Crystal & Space group & Case & Method & Remark & Result \\
\hline
zinc blende AlP & F$\bar{4}$3m & Zn in an interstitial position, charge +2, no free-carrier scattering, 1e20 defects/cm³ & r2SCAN + T-matrix and Boltzmann transport & this method missed its lab check on dopants that give free carriers; the defect's scattering is probably a little low & lattice thermal conductivity at 200 K 61.7 W/(m K); lattice thermal conductivity at 400 K 35.2 W/(m K); lattice thermal conductivity at 600 K 25.6 W/(m K) \\
CoAl & Pm-3m & in biaxial tension in (111), equal strains in the plane, free along its normal & r2SCAN meta-GGA & not checked against measurements; run without spin, though a magnetic state lies lower at the highest stress & ideal biaxial strength (first peak of the true stress) 37.2 GPa; engineering biaxial strain at the peak stress 20 %; ratio of the ideal strength to the biaxial modulus 0.079 \\
hydroxylated hexagonal La$_2$O$_3$(0001) (10.0 OH nm⁻²) & - & reaction O-H* + Zr(NMe2)4 → O-Zr(NMe2)3* + HNMe2 (first ligand exchange), 1.20 nm² cell & RPBE//r2SCAN+rVV10 & not checked against measurements & adsorption energy before reaction (negative if bound) 0.80 eV; reaction energy (from the separated reactants to the separated products) -0.51 eV; reaction energy (from the separated reactants to the separated products, at the best site found) -0.54 eV; reaction energy (from the separated reactants to the adsorbed products, before desorption) 0.91 eV \\
gaseous GeBrI2 & - & name: bromodiiodogermyl radical & binary-encounter-Bethe (BEB) theory on G0W0 levels//ωB97X-D3(BJ) & this method missed its lab check & peak total electron-impact ionization cross section 19.1 Å² \\